Computed values

| compound | symmetry | case | functional | remark | result |
|---|---|---|---|---|---|
| trigonal BaSi2 | P-3m1 | neutral Au interstitial, 27-atom cell, Ba-rich | OFR2 | doubtful: it includes the strain energy of another functional's geometry | E_f 1.3 eV |
| Sc4NiCu2Ga | R-3m, rhombohedral | - | HSEsol | - | electronic density of states near the Fermi level (within about 0.4 eV) 0.525 states/eV per atom |
| BaPd2P | I41/amd, tetragonal | neutral C in an interstitial position, supercell size: 32 atoms, reference: pure elements | SevenNet-0 (machine-learned potential) | - | E_f 1.8 eV |
| delafossite CuFeO2 | - | Zn incorporated on the Cu sublattice, Zn doping level: 25% | r2SCAN meta-GGA | - | total spin moment ms of the cell 19 μ_B; largest local magnetic moment (spin contribution) 4.069 μ_B |
| Ca2Zn2SiGe | P-6m2 | - | HISS | doubtful: the average over energy may be far from the value at the Fermi level itself, and can even change the other way | electronic density of states near the Fermi level (within about 0.4 eV) 0.159 states/eV per atom |
| TaNb3AsP3 | Cm, monoclinic | neutral As-on-P antisite defect (site 6 of 6), 32 atoms/cell | DFT-LDA | - | electronic density of states near the Fermi level (within about 0.4 eV) 0.252 states/eV per atom |
| MnFe7 | I4/mmm, tetragonal | (100) face, 5.9 Å thick | HSE06 hybrid DFT | doubtful | electron work function 4.9 eV |
| Ge3C | - | (11-20) slab, parent-cubic {110} orientation, thickness of about 7 Å, with replacement of the outermost germanium by silicon | DFT (PBEsol) | - | electronic density of states near the Fermi level (within about 0.2 eV) 0.431 states/eV per atom |
| HfPd6Ag | P4/mmm, tetragonal | Li incorporated on the Pd sublattice (next to 4 Ag and 8 Pd), site fraction 1/24 | r2SCAN meta-GGA | - | electronic density of states near the Fermi level (within about 0.4 eV) 0.678 states/eV per atom |
| ordered CuIn1.5Ga0.5 | P-4m2, tetragonal | Ag incorporated on the In sublattice (site 2 of 3), site fraction 1/12 | DFT (PBEsol) | doubtful | substitutional energy 0.2 eV |
| LuYO4 | Cm | (010) surface, 7.3 Å film | HSEsol+SOC | - | theoretical bandgap 3.9 eV |
| Hf5Ir3 | P63/mcm, hexagonal | Zr incorporated on the Hf sublattice (8-fold site), site fraction 1/20 | TM | - | electronic density of states near the Fermi level (within about 0.4 eV) 0.868 states/eV per atom |
| Ir7Ga | Fm-3m, cubic | neutral C in an interstitial position, supercell of 32 atoms, under gallium-rich conditions | HSE06 hybrid DFT | doubtful: it includes the strain energy of another functional's geometry | E_f 2.2 eV |
| Y2ScAlO6 | P21/c, monoclinic | (010) face, 11.1 Å thick | WC | - | valence band maximum below the vacuum level 6.0 eV |
| MgYNiCu | F-43m, cubic | (110) face, 11.4 Å thick | HISS+SOC | - | electronic density of states near the Fermi level (within about 0.2 eV) 0.545 states/eV per atom |
| BaMg2AgZn | I4mm, tetragonal | - | r2SCAN meta-GGA | - | lattice constant a 4.608 Å; c 12.38 Å |
| KCrSeTe | R3m, rhombohedral | (11-20) face, 7.9 Å thick | HISS | - | magnetic moment 0.8 μ_B/atom |
| Rh9BiP5 | P1, triclinic | near configuration | r2SCAN meta-GGA | doubtful: it includes the strain energy of another functional's geometry | pair interaction energy (negative = attractive) 0.816 eV |
| ScBi3Se6 | P21/m | - | DFT (PBEsol) | - | me* 0.26 m0 |
| Cs2AgGaCl6 | Fm-3m, cubic | (110) face, 7.2 Å thick | r2SCAN meta-GGA | - | surface energy per unit area 0.2 J m⁻² |
| HfCo5 | F-43m, cubic | - | HSE06 hybrid DFT | doubtful: the cells may be in different spin or electronic states, so their differences needn't come from the stated change | electronic density of states near the Fermi level (within about 0.4 eV) 0.602 states/eV per atom; spin polarisation near the Fermi level -48.16 %; largest local magnetic moment (spin contribution) 1.986 μ_B |
| BaCa3Pd | I4mm, tetragonal | Co incorporated on the Pd sublattice, site fraction 1/5 | r2SCAN+rVV10 | - | substitutional energy 2.6 eV |
| BaPbF6 | R-3, rhombohedral | (11-20) face, 7.4 Å thick | mBEEF | - | electron affinity χ 5.9 eV |
| WTe2 | P-6m2, hexagonal | 2D slab, 2-layer slab | rVV10 | - | electron affinity χ 3.8 eV |
| Au13Ag3 | Amm2 | Cu substituting for Ag (next to 2 Ag and 10 Au), 1 in 6 | DFT-LDA | doubtful | electronic density of states near the Fermi level (within about 0.4 eV) 0.269 states/eV per atom |
| InAl5Se5S | Cm | - | mBJ | doubtful | me* 0.52 m0 |
| Ti3NbN4 | Pm-3m, cubic | - | mBEEF | - | electronic density of states near the Fermi level (within about 0.4 eV) 0.441 states/eV per atom |
| Mg3IrCu | Cmcm, orthorhombic | - | DFT (PBEsol) | without LO-TO splitting | ω_max(Γ) 315 cm⁻¹ |
| BaLa2Se3 | P-3m1 | neutral Ba-on-La antisite, 24-atom cell, from the pure elements | r2SCAN meta-GGA | - | E_f 0.1 eV |
| LaPdGaAl2 | Imm2, orthorhombic | - | PET-MAD-S 1.6 (machine-learned potential) | - | formation energy from the elements -0.8 eV per atom |
| LaPtAs | - | (110) film, about 7 Å thick (on the ordered crystal's own axes), with Eu for the outermost La | DFT (PBEsol) | - | electron work function 3.8 eV |
| BaIrPtGa2 | P4/nmm, tetragonal | - | optB88-vdW | - | theoretical bandgap 0.0 eV |